formula, case, functional, remark, result
Ge, "Al–N complex (AlGe–NGe), at the measured lattice, charge -2, Cs symmetry, local vibrational mode: the 2nd highest of 5", RPBE, the cell may be too small, harmonic frequency calculated in the 64-atom host supercell with one k-point 503 cm^-1
"a-Si3N4 surface (4.3 NH2 nm⁻², 4.3 NH nm⁻²)", "band of the C-H stretch of CH3 bonded to N (the 3rd highest in wavenumber of 3 such; one mode per cell) at the reacting site after the step N-H* + Hf(NMe2)4 → N-Hf(NMe2)3* + HNMe2, 1.2 nm² per periodic cell", DFT (PBEsol), "such values missed their lab check in r2SCAN+rVV10; one small patch, and a learned potential made the glass; the product may have lower forms", harmonic frequency 2872 cm^-1